Computed values

Q: What does r2SCAN, harmonic give for perovskite VHoO₃ (element: O)?
A: The root-mean-square displacement of O along one axis at 298 K by r2SCAN is 0.072 Å.

Q: What does r2SCAN with independent particles and HSE06's gap, where absorption reaches 1 per μm give for Ba₃BO₃As (space group P6₃/mmc) (remark: by direct transitions alone, 0.33 eV above the indirect gap)?
A: The photon energy at which absorption reaches 1 per μm is 2.62 eV.

Task: estimate the phonons alone in r2SCAN, at 300 K result for PtAcSi₃ (space group I4mm).
Answer: mean free path of electrons at 300 K in r2SCAN 11.3 nm

Q: What does HSE06 give for Ho2ZnTiO6 (space group P21/c) (remark: 4f levels left out)?
A: The calculated least direct gap is 4.83 eV.

Q: What does r2SCAN+rVV10 give for barium nitride hydride (Ba₂NH) (space group P3̄m1)?
A: The bulk modulus is 35 GPa.

Task: estimate the r2SCAN+rVV10 result for RuY₆I₁₀ (space group P1̄).
Answer: calculated band gap 0.34 eV

Q: What does r2SCAN give for Cs₂SiCl₄ (space group Cm)?
A: The density is 2.91 g/cm³, the energy above competing phases is 149 meV/atom and the cohesive energy is 3.26 eV/atom.

Q: What does r2SCAN give for GaInO₃ (space group R3c)?
A: The net moment is 0.00 μB per atom.